1. K2PdF6 (space group Fm-3m): DFT-r2SCAN lowest optical phonon at the zone centre (negative if imaginary) 46.84 cm⁻¹
2. Hf2ZrNbO8 (space group Pmm2): MACE-MPA-0 (machine-learned potential) lowest optical phonon at the zone centre (negative if imaginary) 54.31 cm⁻¹
3. Sn11Si (space group Cm): DFT-PBE lowest optical phonon at the zone centre (negative if imaginary) 31.04 cm⁻¹
4. Ba2GaTaO6 (space group P4/mmm), +1.2% biaxial strain in the (100) plane: DFT-PBEsol (remark: doubtful) lowest optical phonon at the zone centre (negative if imaginary) 30.02 cm⁻¹
5. KCaBi (space group P4/nmm): DFT (LDA) lowest optical phonon at the zone centre (negative if imaginary) 57.20 cm⁻¹
6. L10 AuAg (space group P4/mmm), +3% uniaxial strain along [100]: EAM (force field) lowest optical phonon at the zone centre (negative if imaginary) 101.0 cm⁻¹
7. CrTiC2 (space group R-3m): SevenNet-0 (machine-learned potential) lowest optical phonon at the zone centre (negative if imaginary) 65.67 cm⁻¹
8. WTe2, ultrathin sheet: revPBE lowest optical phonon at the zone centre (negative if imaginary) 117.3 cm⁻¹
9. YSbGa4Al2N8 (space group I-4m2): PET-OMat-S (machine-learned potential) lowest optical phonon at the zone centre (negative if imaginary) 65.50 cm⁻¹
10. GeSi7 (space group Pmm2), at 4 GPa: PET-OMat-S (machine-learned potential) lowest optical phonon at the zone centre (negative if imaginary) 106.9 cm⁻¹
11. TaIrO4 (space group Pmmm): PET-OMat-S (machine-learned potential) lowest optical phonon at the zone centre (negative if imaginary) 37.74 cm⁻¹
12. CsNaCd8P6 (space group Pmmm): MACE-MPA-0 (machine-learned potential) lowest optical phonon at the zone centre (negative if imaginary) -69.23 cm⁻¹